Q: What does PET-MAD-S 1.6+D3(BJ) (machine-learned potential) give for the (100) surface plane of monoclinic NbAlO₄ (film 5.8 angstroms in thickness)?
A: The specific surface energy is 0.90 J/m2.

Task: estimate the PET-OMAD-S (machine-learned potential) result for the (100) surface plane of ordered In₀.₆Al₀.₄P (No. 119) (film 8.1 angstroms in thickness).
Answer: specific surface energy 0.79 J/m2

Task: estimate the EAM (force field) result for the (010) surface of TaMo (Cmmm) (11.7 Å film).
Answer: specific surface energy 2.15 J/m2

Q: What does SevenNet-l3i5 (machine-learned potential) give for the (111) surface of Au3Zn (Pm-3m) (11.6 Å film)?
A: The specific surface energy is 0.63 J/m2.

Task: estimate the RPBE result for the (11-20) surface plane of GaInScN₃ (No. 156) (film 4.8 angstroms in thickness) (remark: doubtful: it includes the strain energy of another functional's geometry).
Answer: specific surface energy 1.84 J/m2

Task: estimate the DFT-PBEsol result for the (11-20) surface plane of Si₃C (No. 156) (film 6.7 angstroms in thickness).
Answer: specific surface energy 0.80 J/m2

Task: estimate the DFT-PBEsol result for the (11-20) surface plane of ordered Ga₀.₅Al₀.₅As (No. 160) (film 4.0 angstroms in thickness).
Answer: specific surface energy 0.61 J/m2

Task: estimate the DFT (LDA) result for the (11-20) surface of In5P2As3 (R3m) (8.5 Å film) (remark: doubtful: it includes the strain energy of another functional's geometry).
Answer: specific surface energy 0.69 J/m2

Task: estimate the DFT-PBEsol result for the (11-20) surface plane of NbTiCN (No. 160) (film 9.2 angstroms in thickness).
Answer: specific surface energy 3.08 J/m2

Task: estimate the PW91 result for the (001) surface of ScLuO3 (C2/m) (17.6 Å film) (remark: doubtful: it includes the strain energy of another functional's geometry).
Answer: specific surface energy 0.93 J/m2

Q: What does PET-OMat-S (machine-learned potential) give for the (110) surface of TiTaGe2Si2 (F222) (6.3 Å film)?
A: The specific surface energy is 1.60 J/m2.

Q: What does DFT-r2SCAN give for the (10-10) surface plane of ordered PbS₀.₇₅Se₀.₂₅ (No. 166) (film 3.6 angstroms in thickness) (remark: doubtful: it includes the strain energy of another functional's geometry)?
A: The specific surface energy is 0.47 J/m2.

Q: What does PW91 give for the (001) surface of α-cristobalite SiO2 (P41212) (7.1 Å film) (remark: doubtful: it includes the strain energy of another functional's geometry)?
A: The specific surface energy is 1.93 J/m2.
In the lab, SiO2 (phase not stated) shows a mean surface energy of 0.3 J/m².

Task: estimate the DFT-PBE result for the (100) surface plane of PdTiSi₂ (No. 31) (film 3.9 angstroms in thickness) (remark: doubtful: it includes the strain energy of another functional's geometry).
Answer: specific surface energy 1.27 J/m2

Task: estimate the DFT (LDA) result for the (11-20) surface plane of B₂NP (No. 160) (film 8.7 angstroms in thickness) (remark: doubtful: it includes the strain energy of another functional's geometry).
Answer: specific surface energy 0.79 J/m2

Q: What does MACE-MPA-0 (machine-learned potential) give for the (001) surface plane of Cu₄Ni (No. 12) (film 5.4 angstroms in thickness)?
A: The specific surface energy is 1.48 J/m2.

Q: What does DFT (LDA) give for the (001) surface plane of ullmannite (NiSbS) (film 8.8 angstroms in thickness) (remark: doubtful: it includes the strain energy of another functional's geometry)?
A: The specific surface energy is 0.84 J/m2.

Q: What does r2SCAN+rVV10 give for the (11-20) surface plane of WSiC₂ (No. 156) (film 4.6 angstroms in thickness)?
A: The specific surface energy is 2.42 J/m2.

Q: What does DFT (LDA) give for the (101) surface of L10 PdPt (P4/mmm) (6.7 Å film) (remark: doubtful: it includes the strain energy of another functional's geometry)?
A: The specific surface energy is 2.19 J/m2.

Task: estimate the MACE-MPA-0 (machine-learned potential) result for the (001) surface plane of tetragonal WBaO₄ (film 6.5 angstroms in thickness).
Answer: specific surface energy 0.39 J/m2

Q: What does PET-OMat-S (machine-learned potential) give for the (010) surface plane of ordered In₀.₂Ga₀.₈As₀.₆Sb₀.₄ (No. 44) (film 8.5 angstroms in thickness)?
A: The specific surface energy is 0.45 J/m2.

Task: estimate the DFT-PBEsol result for the (110) surface plane of AlCuCo (No. 216) (film 9.7 angstroms in thickness).
Answer: specific surface energy 1.44 J/m2

Q: What does SevenNet-0 (machine-learned potential) give for the (10-10) surface of MgAl (R-3m) (10.5 Å film)?
A: The specific surface energy is 0.54 J/m2.

Task: estimate the DFT-PBEsol result for the (0001) surface plane of beta-Si₃N₄ (No. 176) (film 7.3 angstroms in thickness) (remark: doubtful: it includes the strain energy of another functional's geometry).
Answer: specific surface energy 2.90 J/m2
Experiment gives Si3N4 (phase not stated) a mean surface energy of 1.8 J/m² (powder, clean, not oxidised).